Compound	Space group	System	Functional	Remark	Result
titanium indium oxide (TiIn3O6)	R3, no. 146	+2.4% uniaxial strain along [11-20]	SevenNet-l3i5 (machine-learned potential)	-	ΔE vs. the undeformed cell 3.168 meV atom⁻¹; uniaxial stress (tension positive) 3.366 GPa
hexagonal BaTiO3	P63/mmc	-2% biaxial strain in the (0001) plane	MACE-MPA-0 (machine-learned potential)	-	ΔE vs. the undeformed cell 10.54 meV atom⁻¹; average in-plane normal stress (+ tensile, − compressive) -6.446 GPa
zinc hafnium tin oxide (Zn2HfSnO6)	R3, no. 146	+1% biaxial strain in the (0001) plane	MACE-MPA-0 (machine-learned potential)	-	ΔE vs. the undeformed cell 2.406 meV atom⁻¹; average in-plane normal stress (+ tensile, − compressive) 3.204 GPa
SnPt2S2Te3Se	-	two-dimensional crystal, +2.4% uniaxial strain along a shortest lattice vector, other dimensions held	r²SCAN+rVV10	-	ΔE vs. the undeformed cell 5.386 meV atom⁻¹; uniaxial stress (tension positive) 1.745 N/m
Ta2O5	Pmmn	+1.5% biaxial strain in the (001) plane	PBE	doubtful: it includes the strain energy of another functional's geometry	ΔE vs. the undeformed cell -12.37 meV atom⁻¹
WSSe	Pm, no. 6	-3.6% biaxial strain in the (001) plane, other dimensions held	PBE+D3(BJ)	-	ΔE vs. the undeformed cell 44.01 meV atom⁻¹; average in-plane normal stress (+ tensile, − compressive) -11.35 GPa
Pd-Ni compound PdNi3	P4/mmm, no. 123	-2.4% uniaxial strain along [110]	CHGNet 0.3.0 (machine-learned potential)	-	ΔE vs. the undeformed cell 2.321 meV atom⁻¹; uniaxial stress (tension positive) -2.421 GPa
RbHgF3	Pm-3m	+2% biaxial strain in the (001) plane	CHGNet 0.3.0 (machine-learned potential)	-	ΔE vs. the undeformed cell 3.316 meV atom⁻¹; average in-plane normal stress (+ tensile, − compressive) 1.446 GPa
copper manganese antimonide (CuMnSb)	I-4m2, no. 119	+2% uniaxial strain along [001], other dimensions held	PET-OMat-S (machine-learned potential)	-	ΔE vs. the undeformed cell 2.162 meV atom⁻¹; uniaxial stress (tension positive) 1.774 GPa
NbSeTe	P3m1, no. 156	+1.5% biaxial strain in the (0001) plane	PBE+D3(BJ)	-	ΔE vs. the undeformed cell 4.751 meV atom⁻¹; average in-plane normal stress (+ tensile, − compressive) 2.377 GPa
Li-Au-Cd compound LiAu6Cd	P4/mmm, no. 123	+4.5% shear strain between [110] and [001]	PBEsol	-	ΔE vs. the undeformed cell 3.266 meV atom⁻¹; stress in shear 1.423 GPa
tin zinc oxide (Sn3ZnO4)	Pmm2, no. 25	-2.25% biaxial strain in the (001) plane, other dimensions held	MACE-MPA-0+D3(BJ) (machine-learned potential)	-	ΔE vs. the undeformed cell 9.363 meV atom⁻¹; average in-plane normal stress (+ tensile, − compressive) -3.809 GPa
silver indium iron telluride (AgInFe2Te4)	I-42m, no. 121	+0.75% biaxial strain in the (001) plane	MACE-MPA-0 (machine-learned potential)	-	ΔE vs. the undeformed cell 0.475 meV atom⁻¹; average in-plane normal stress (+ tensile, − compressive) 0.325 GPa
Al-Rh compound Al2Rh	P4/mmm, no. 123	+6.75% shear strain between [100] and [001]	PET-OMat-S (machine-learned potential)	-	ΔE vs. the undeformed cell 13.59 meV atom⁻¹; stress in shear 3.781 GPa
LuSc3Ga2Al2O12	R3, no. 146	+2.4% uniaxial strain along [0001]	r²SCANh	doubtful: it includes the strain energy of another functional's geometry	ΔE vs. the undeformed cell 10.06 meV atom⁻¹
monoclinic Ga2S3	Cc	+6.75% shear strain between [100] and [010]	PBE	-	ΔE vs. the undeformed cell 6.405 meV atom⁻¹; stress in shear 1.317 GPa